Formula  Space group  Method  Energy at which direct absorption first reaches 1 per micrometre [eV]  Calculated absorption edge offset above Eg [eV]  Energy at which direct absorption first reaches 10 per micrometre [eV]  α_direct at λ = 589 nm [per μm]  Ideal solar cell efficiency η (thickness L = 0.5 μm, direct absorption) [%]
trigonal Tl3SrNi2F9  P-3m1  r2SCAN+U shifted to the HSE06 gap  5.20  0.14  5.49  0.00  0.0
tetragonal Ca2MnTiO6  I4/m  r2SCAN+U shifted to the HSE06 gap  3.19  0.26  3.47  0.00  2.8